Formula	Space group	System	Functional	Remark	Result	measured
Pb2ZnO2I2	C2/m	-	rVV10	-	Hill shear modulus 17.70 GPa; Young's modulus E in the Hill approximation 45.80 GPa; Poisson's ratio (Hill) 0.294	-
strontium dioxide (SrO2)	Cmcm	-	HSE	-	calculated energy band gap 4.4 eV	-
CdAgCu	I4mm	-	LDA	-	density of states within about 0.2 eV of the Fermi energy 0.275 states/eV per atom; average Fermi velocity 12.36 10⁵ m/s	-
InGa3Al2As6	Pmm2	-	HSE	-	calculated energy band gap 1.4 eV	-
Au7Cu	Fm-3m	-	HSE	-	formation energy from the elements 0.0 eV per atom	-
TiIr2Ga	I4/mmm	-	MACE-MPA-0 (machine-learned potential)	-	volume 15 A^3/atom	-
HgZn3SSe3	Cm	-	r2SCAN50+SOC	-	calculated Eg (direct) 4.027 eV	-
LaZn2Al2	P4/mmm	-	GGA-PBEsol	-	C33 149.9 GPa; C44 77.12 GPa; unscreened plasma energy averaged over polarisation directions 4.359 eV; free-carrier plasma energy in the ab plane 4.602 eV; intraband plasma energy for polarisation parallel to the c axis 3.827 eV; orientation-averaged ρλ product 18.98 10⁻¹⁶ Ω m²	-
Ag2HgSiS2Te2	Fmm2	-	SOGGA	-	calculated energy band gap 0.0 eV	-
PtAg3	Pm-3m	-	GGA-PBEsol	doubtful	density of states within about 0.2 eV of the Fermi energy 0.298 states/eV per atom	-
Sr2RuCuSi2	P-4m2	-	PET-MAD-S 1.6 (machine-learned potential)	-	lowest Γ-point phonon frequency excluding acoustic modes (imaginary reported as negative) 97.55 cm^-1	-
In2Al2AsBi3	P3m1	-	PET-MAD-S 1.6+D3(BJ) (machine-learned potential)	-	B0 46 GPa	-
Ca2AlAsO6	Fm-3m	-	LDA (VWN)	doubtful	directional harmonic mean hole mass ⟨1/mh*⟩⁻¹ 0.912 mₑ	-
trimagnesium dinitride (Mg3N2)	P63/mmc	+3% (0001) biaxial strain	r²SCAN	-	unit-cell parameter a 3.558 Å; lattice parameter c 11.90 Å; calculated density 2.569 g/cm³; average nearest-neighbor distance 2.085 Å; shortest N–X distance (X in the first shell) 2.037 Å; longest N bond length in the first coordination shell 2.258 Å	unstrained Mg3N2 (Ia-3): density 2.712 g/cm³ (298 K)
AgCuSb2S4	I-42m	-	mTASK	-	density of states within about 0.2 eV of the Fermi energy 0.230 states/eV per atom	-
Ti7GaN2	Fm-3m	-	GGA-PBEsol	without LO-TO splitting	highest-frequency Γ mode without LO–TO splitting 651 cm^-1	-